formula  space group  theory  energy relative to the P6422 phase [meV atom⁻¹]
TiO2  P3221  Buckingham (force field)  0.00